Calculated properties

Within PBEsol, B2 NiMn (space group Pm-3m, cubic) (+0.5% isotropic strain within the (001) plane) is found to have a net spin moment of 2.14 μ_B/atom. Zr2VNiGe2 (space group P-4m2, tetragonal) was studied in PBEsol, where its net spin moment equals 0.16 μ_B/atom. MnSnS4 (space group P2/m, monoclinic) (ferromagnetic (010) planes stacked antiferromagnetically) was studied in rev-vdW-DF2, where its net spin moment equals 0.00 μ_B/atom. CrAu2 (space group I4/mmm, tetragonal) was studied in LDA (VWN), where its net spin moment equals 0.00 μ_B/atom.